We ran rSCAN on NRu2 (P42/mnm, #136) (remark: doubtful: it includes the strain energy of another functional's geometry) and found that its heat of formation is 0.38 eV/atom. We ran PBE+D3 on CdO2Sn (P4mm, #99) (remark: doubtful: it includes the strain energy of another functional's geometry) and found that its heat of formation is -1.02 eV/atom. We ran GGA-PBEsol on HfO6RuSr2 (I4/m, #87) and found that its heat of formation is -2.71 eV/atom. We ran r2SCAN+D3(BJ) on SSeSn (P21/m, #11) and found that its heat of formation is -0.51 eV/atom. When CuIMgP (Pmm2, #25) is calculated with GGA-PBE, the heat of formation is -0.29 eV/atom. We ran PBE+U on Ag4C4Eu (P42/n, #86) and found that its heat of formation is 0.59 eV/atom. When GeO6Si2 (C222, #21) is calculated with LDA, the heat of formation is -2.70 eV/atom. When Y3Si2Cl (P-3m1) is calculated with GGA-PBEsol, the heat of formation is -1.03 eV/atom. We ran GGA-PBEsol on CaHf2O6Sr (P4/mmm, #123) (remark: doubtful) and found that its heat of formation is -3.37 eV/atom. When Hg2SeTe (P3m1) is calculated with r²SCAN, the heat of formation is -0.21 eV/atom. We ran GGA-PBEsol on Ge3PbRu4 (R3, #146) and found that its heat of formation is -0.05 eV/atom. We ran SevenNet-0 (machine-learned potential) on As4Ga2In4NP (C222, #21) and found that its heat of formation is -0.13 eV/atom.